Computed values

We ran DFT-LDA on SrAg2Se2 (space group P-3m1) and found that its orientationally averaged effective hole mass (harmonic average) is 0.150 m_0, its VRH shear modulus G is 15.43 GPa, its E_Hill is 42.87 GPa, its stiffness matrix element C11 is 102.0 GPa and its stiffness matrix element C12 is 50.01 GPa. We ran GGA-PBEsol on Mg3Zn2O5 (space group R-3m, no. 166) and found that its orientationally averaged effective hole mass (harmonic average) is 1.093 m_0, its VRH shear modulus G is 91.06 GPa, its E_Hill is 231.5 GPa, its stiffness matrix element C11 is 312.7 GPa and its stiffness matrix element C12 is 102.2 GPa. We ran r2SCAN meta-GGA on KRb2TeF (space group P4/mmm, no. 123) and found that its orientationally averaged effective hole mass (harmonic average) is 0.690 m_0, its VRH shear modulus G is 13.50 GPa, its E_Hill is 33.46 GPa, its stiffness matrix element C11 is 45.48 GPa and its stiffness matrix element C12 is 7.48 GPa. We ran HSE06 hybrid DFT on Zn2SnSe4 (space group P-42m) and found that its orientationally averaged effective hole mass (harmonic average) is 0.366 m_0.